| formula | symmetry | system | theory | remark | net spin moment of the cell [μB] | largest spin moment on one atom [μB] |
|---|---|---|---|---|---|---|
| MnNiF4 | Cmmm | neutral Mn vacancy, 24-atom cell | mBJ | not the ground state | 21 | 4.722 |
| delafossite AgAlO2 | R-3m | Mg substituting for Al, 1 in 7 | B3LYP | doubtful | 0.250 | 0.028 |
| ZrGeO4 (zirconium germanate) | P4/nbm, tetragonal | In_Ge, 1 in every 4 substituted | DFT (PBE) | - | 1 | 0.100 |
| AgCd2CCl | Pm | Ni substituting for Ag, 1 in 6 | r2SCAN meta-GGA | - | 1 | 0.796 |
| GaAl2As3 | P3m1, trigonal | Mg_Ga, 1 in every 4 substituted | mBJ | doubtful: the moment doesn't fit the electron count, so bands are partly filled on this k-mesh | 0.550 | 0.081 |
| BiSb3Se2Te4 | Cm, monoclinic | Sn_Sb (site 3 of 3), 1 in every 9 substituted | PBE+D3(BJ) | doubtful | 0.485 | 0.049 |
| RuAsP | Pmn21, orthorhombic | Re_Ru, 1 in every 8 substituted | DFT-LDA | doubtful | 0.096 | 0.040 |
| CsCNS | Pnma | Sb substituting for S, 25% Sb | DFT (PBE) | - | 1 | 0.107 |